DFT results

| Crystal | Space group | Case | Method | Remark | Energy of substitution [eV] |
|---|---|---|---|---|---|
| tungsten digermanide | I4/mmm | Al at the Ge position (Al_Ge), site fraction 1/18 | optB88-vdW | doubtful: it includes the strain energy of another functional's geometry | -0.9 |
| ScGaO3 | Cm | Cd substituting for Sc (6-fold site), 1 in 6 | DFT (r2SCAN) | - | 7.9 |